DFT results

PBE run on Ti₂Ni₂GeSi (Pmn2₁) finished: cell volume per atom = 14 Å³ per atom